Compound	Space group	Case	Method	Remark	Result
clean Mo(110)	-	C atom (in C4H12NSi; bonded to 3 H and Si; C-Si 1.90 Å) of reacted SiMe3(NMe2) (split into C4H12NSi (on Mo) and CH3 (on Mo)), coverage 0.89 × 10¹⁴ cm⁻²	r2SCAN ΔSCF on r2SCAN+rVV10 geometries	not checked against measurements; other products may be lower	C 1s BE shift from C attached to 3 H and one Si in TMSDMA vapor, after addition of the adsorbate-free substrate's work function -0.78 eV; C 1s XPS binding energy shift due to initial-state effects, relative to C attached to 3 H and Si in N-(trimethylsilyl)dimethylamine (TMSDMA) vapor, with the surface's pre-adsorption work function added 1.46 eV; final-state term of ΔEB(C 1s) relative to C bonded to 3 H and Si in gaseous (CH3)3SiN(CH3)2 (adsorbate-free work function φ added to the surface EB) -2.24 eV
loss of CO from gas-phase Ru(CO)₂⁺ to form Ru(CO)⁺	-	-	ωB97M-V//ωB97X-D3(BJ)	not checked against measurements; unsure, as CCSD(T) disagrees	ΔE of dissociation at 0 K 1.71 eV
surface reaction AlH₃(ads) + NiCl₂(ads) → AlH₃Cl(ads) + NiCl(ads) on Al/Ni-terminated NiAl(110)	-	-	r2SCAN+rVV10//rev-vdW-DF2	the same calculation in rev-vdW-DF2 missed its lab check; the saddle has no imaginary mode on a rigid slab; close to its periodic image, so may depend on the cell's size; the saddle is only one stage's, and another may be higher; DFT didn't follow the whole path	activation barrier with respect to the separately adsorbed reactants 0.11 eV
Ru(dmbd)(CO) adsorbed on Ru(0001)	-	dmbd: 2,3-dimethylbutadiene	r2SCAN+rVV10//rev-vdW-DF2	the same calculation in rev-vdW-DF2 missed its lab check	E_form using solid Ru and CH₄, H₂O and H₂ gases as references 5.99 eV
SiCl₂I₂ adsorbate on the Si termination of TiSi(210) (axis convention b < c < a)	-	-	r2SCAN+rVV10//rev-vdW-DF2	the same calculation in rev-vdW-DF2 missed its lab check; an adsorbate has partly split; some starts fell apart, so it may be short-lived	adsorption energy, with more negative values meaning stronger binding -1.94 eV; formation energy relative to HCl(g), SiH₄(g), HI(g) and H₂(g) -4.92 eV
Ag at the Σ19 (331)[1-10] symmetric tilt grain boundary in fcc Cu	-	substitutional solute on the Cu site, 0.9 atoms nm⁻²	LAK + Landauer transport	the same calculation in r2SCAN missed its lab check on pure metals' clean boundaries; may not be converged	ΔRA relative to the clean boundary 0.016 fΩ m²; area-normalized resistance 0.280 fΩ m²; R̄ 24.4 %; areal Landauer conductance 0.8721 ×10¹⁵ S/m²
Ti cluster with 5 atoms on a free-standing MoS₂ single layer containing V_S at one in 16 top S sites	-	-	r2SCAN+rVV10	this method missed its lab check; reactions weren't searched for, so a lower one may exist	energy of a surface-bond-breaking form relative to the ground-state intact form -4.48 eV
bare TiN(100)	-	Cl atom (bonded to Si) of intact adsorbed Si2Cl6, coverage 0.86 per nm²	PBEsol ΔSCF on r2SCAN+rVV10 geometries	not checked against measurements; partly dissociated, with a bond stretched by over 18%; a charge-transfer final state, so the main line may lie higher	Cl 2p3/2 core-level shift (CLS) from Cl bound to Si in gas-phase Si₂Cl₆ after conversion to the vacuum scale by adding the adsorbate-free surface's work function -4.06 eV
GaF3(01-12) at its sixfold site	-	reaction Ga* + 3 F* + SiCl4(g) → Ga vacancy + GaF2Cl(g) + SiFCl3(g) at a top Ga atom (originally bonded to 6 F), 2.01 nm² cell	r2SCAN+rVV10	this method missed its lab check on which materials etch	energy of the overall reaction per atom removed 3.71 eV
amorphous In-Ga-Zn oxide (In:Ga:Zn = 5:1:3)	-	O atom (bonded to 3 In and 1 Zn; 3.23 Å from the defect) at an O vacancy (charge 0; the missing O was bonded to 2 In and 1 Zn; nearest metals In at 1.4 Å, In at 2.1 Å, Zn at 2.2 Å, In at 3.2 Å and Zn at 3.3 Å)	LAK on r2SCAN geometries	such values missed their lab check; a learned potential made the glass	¹⁷O quadrupolar coupling constant C_Q -2.01 MHz
SeO⁺ + OH + 2e⁻ channel in electron ionization of gas-phase SeO(OH)	-	-	r2SCAN-D4//ωB97X-D3(BJ)	not checked against measurements	thermodynamic threshold energy at 0 K 12.71 eV
Cl on O's site in amorphous In-Ga-Zn oxide (In:Ga:Zn = 3:1:1)	-	charge -1, as a chloride ion, with two electrons trapped near it, with Cl bonded to Zn at 2.45 Å, Ga at 2.46 Å, In at 2.55 Å	r2SCAN	a learned potential made the glass; the ion has left its site, so it's more like an interstitial near a neutral vacancy; in a larger cell the conduction band may take its electrons	highest local vibrational mode frequency of the defect (harmonic, frozen host) 257 cm-1; Bader effective charge of that Cl -0.63 e
monoclinic InAl₇N₈	Cm	Ru_Al, ordered alloy, Wyckoff position 4b coordinated by 4 N atoms at 1.90 Å on average, with Ru and Al chemical potentials of -0.97 and -3.06 eV referenced to the pure elements	r2SCAN with HSE06 band edges	not checked against measurements	ΔEf(q = +2) with the Fermi energy at the VBM 0.74 eV; ΔEf(q = +1) with the Fermi energy at the VBM 1.81 eV; ΔEf(q = 0) with the Fermi energy at the VBM 4.41 eV; ΔEf(q = -1) with the Fermi energy at the VBM 7.80 eV; ΔEf(q = -2) with the Fermi energy at the VBM 12.06 eV; E_form (EF at midgap) 4.07 eV
gaseous NiO(OH)⁺	-	quintet, cation of: hydroxooxonickel	PBE0-D3(BJ)//ωB97X-D3(BJ)	the triplet is spin-contaminated, so the true gap may differ much; a ground state's spin is unsure	E(triplet) − E(quintet) 0.04 eV
amorphous SiO2 with 4.1 OH per nm²	-	reaction O-H* + SiPh(OMe)3 → O-SiPh(OMe)2* + MeOH (first ligand exchange), 1.45 nm² cell	r2SCAN+rVV10	not checked against measurements; one patch of a glass that a learned potential made	adsorption energy before reaction, E(adsorbed) − E(separated) -1.46 eV; energy of reaction between isolated reactants and isolated products -0.93 eV; best-site reaction energy including product desorption, from separated reactants to separated products (best of the sites found) -1.02 eV; E(adsorbed products) − E(separated reactants), before desorption -1.34 eV; desorption energy of the gaseous product 0.41 eV
Lu-doped layered hexagonal GaN (8.33% of cation sites, layers held flat)	-	in-plane cell vectors of the wurtzite phase's (0001) plane scaled by +1% biaxial strain, one special quasi-random Ga₄₄Lu₄N₄₈ cell	r2SCAN	not checked against measurements	cell length a 3.261 Å; lattice constant c 5.011 Å
an extra H atom in amorphous Ta4N5	-	in one cell, at the most stable site, with nearby atoms N 1.03, N 1.99, Ta 2.63 Å away	r2SCAN	a learned potential made the glass	frequency of the lowest of three localized H vibrations with the host held fixed 753 cm-1; ν2 of H (fixed host, ν1 ≤ ν2 ≤ ν3) 959 cm-1; highest of the three local vibrational mode (LVM) frequencies of H in the frozen host 3140 cm-1
amorphous Al2SiO5	-	one N2 molecule, at one cell's lowest site, centred 2.71 Å from the nearest atom of the undisturbed glass, closest contact N to Al 2.34 Å	rev-vdW-DF2 on r2SCAN+rVV10 geometries	not checked against measurements; a learned potential made the glass	binding energy of the dissolved species in the host (free gas as zero, negative if bound) -0.30 eV
amorphous InGaZnO₄ (a-InGaZnO₄)	-	In atom (bonded to 5 O; 3.93 Å from the defect) at interstitial H (charge +1; as a hydroxyl; nearest metals Ga at 2.5 Å, In at 2.6 Å, In at 2.8 Å, Zn at 2.8 Å and Ga at 2.8 Å)	r2SCAN	not checked against measurements; a learned potential made the glass; without the cell's charged background, about 0.2 eV higher per unit of positive charge; with the core hole its sign may differ	In 1s binding energy shift without final-state effects, relative to the In average in the defect-free film 0.14 eV; In 1s binding energy shift in the initial-state approximation, relative to the same atom without the defect 0.06 eV
W(110) with adsorbed W(C₂H₄)F₅	-	-	rev-vdW-DF2	this method missed its lab check; a bond is so stretched that an adsorbate may be little more than its pieces	E_form using solid W and CH₄, HF and H₂ gases as references -3.07 eV
AlBr₃⁺ + C₂H₄ + 2e⁻ channel in electron ionization of gas-phase AlBr₃(C₂H₄)	-	-	CCSD(T)//ωB97X-D3(BJ)	not checked against measurements	thermodynamic threshold energy at 0 K 11.02 eV
Cl in place of Si at the CoSi(001) (B20) / TiN(111) (N-terminated) coincidence interface	-	solute coverage 1 atom per 1.15 nm², 6:15 coincidence cell, 0° rotation, TiN strained 1.5% and -2.4%	RPBE	the same calculation in r2SCAN missed its lab check; an idealized interface, with no sites tried inside the TiN; the host has moments that may be an artifact; the interface was relaxed in a higher electronic state	Rice-Wang change in cleavage work per impurity atom (negative when embrittling), impurity left on the TiN side of the cleaved interface -2.32 eV
rutile SnO₂ (201)[010] symmetric tilt grain boundary	-	-	r2SCAN	from thin grains and few k-points, so it can be tenths of an eV off; the two grains' band edges are offset, which narrows the gap; may depend on the cell's size	theoretical bandgap 1.53 eV
polar orthorhombic Hf₀.₅Zr₀.₅O₂ (space group 29) with cation-site Mg at 3.12% and compensating O vacancies on 1.56% of the O sublattice	-	(001) film, +3% biaxial strain, one Zr₁₆Hf₁₅MgO₆₃ SQS	r2SCAN+rVV10	-	mean Z* of Mg 2.22 e; mean Z* of Hf 5.21 e; mean Z* of Zr 5.28 e; mean Z* of O -2.62 e